crystal  system  functional  remark  O 1s core-level shift (CLS) from the mean O binding energy in the pristine film [eV]
amorphous InGaZnO4 of low density (4.75 g/cm³)  O atom (neighbours Ga at 1.92 Å (which has 4 O), In at 2.19 Å (5 O), In at 2.23 Å (5 O), Zn at 2.23 Å (4 O); 3.85 Å from the defect) at an O vacancy (charge 0; the missing O was bonded to 2 Ga and 1 Zn; nearest metals Ga at 2.1 Å, Ga at 2.4 Å, Zn at 2.6 Å, In at 3.6 Å and In at 3.6 Å)  LAK ΔSCF on r2SCAN geometries  not checked against measurements; a learned potential made the glass  -0.20